| crystal | case | theory | remark | C44 [GPa] | C55 [GPa] | C66 [GPa] |
|---|---|---|---|---|---|---|
| polar orthorhombic (Pca21) Hf0.25Zr0.75O2 with Sc on 12.5% of the cation sites and compensating vacancies on 3.12% of the O sites | mechanically free, single Zr21Hf7Sc4O62 SQS, monodomain, long axis as 1, polarization as 3, sign of P taken from the fluorite reference | DFT (PBEsol) | not checked against measurements | 60 | 53 | 82 |
| polar orthorhombic (Pca21) HfO2 with Y on 12.5% of the cation sites and compensating vacancies on 3.12% of the O sites, with the dopants filling adjacent cation planes in turn, normal to the polar phase's b axis | stress-free, Hf28Y4O62 cell, single domain, axis 1 the long one and 3 along the polarization as counted from fluorite | hybrid DFT (HSE06) | not checked against measurements | 81 | 64 | 103 |
| polar Pca2₁ phase of Hf0.5Zr0.5O2 with 9.38 cat.% Sc and 9.38 cat.% V | mechanically free, single Hf13Zr13Sc3V3O64 SQS, monodomain, long axis as 1, polarization as 3, sign of P taken from the fluorite reference | DFT-LDA | not checked against measurements | 78 | 42 | 100 |